Simulation summary

(111) Ca$_{5}$CoO$_{6}$ surface [C2/m], Ca$_{2}$O$_{2}$ termination above CaCoO$_{2}$, from the bulk band edges by HSE06 => electron affinity χ 0.24 eV
Ta$_{0.267}$V$_{0.733}$B [Cmcm], random alloy by r2SCAN => formation energy per atom -0.86 eV per atom